Simulation summary

| Crystal | Symmetry | Method | Density of states within about 0.4 eV of the Fermi energy [states/eV per atom] |
|---|---|---|---|
| Hf<sub>6</sub>NiTe<sub>2</sub> | P31m | r2SCAN+rVV10 | 0.564 |
| Pd<sub>3</sub>Pt<sub>5</sub> | R-3m | SOGGA | 1.585 |